DFT results

HSE06 (partly with r²SCAN force constants) + T-matrix and Boltzmann transport predicts that Mg_Si in β-Si₃N₄ (space group P6₃/m, #176) (neutral charge state, spin moment 2 μB, defect density 1×10²⁰ cm⁻³, orientationally averaged) (remark: the same calculation in r2SCAN missed its lab check; leaves out scattering by the defect's spin or reorientation; this method makes the pure crystal's conductivity far too high; the force constants are rough) has an added thermal resistivity at 300 K of 9.0 m K/kW.